First-principles data

Within TASK, a Si vacancy near the interface of SiO2 on the polar faces of 4H-SiC (model 4) (SiC side of interface 2 between C-face 4H-SiC(000-1) and SiO2, depth 3.8 Å, site with bonds to 4 C) (remark: one site in one model; a metastable level in HSE06; the defect moves or rebonds away from this site; the same calculation in HSE06 missed its lab check) is found to have a (+1/-1) charge transition level above the VBM of 4H-SiC of 1.41 eV.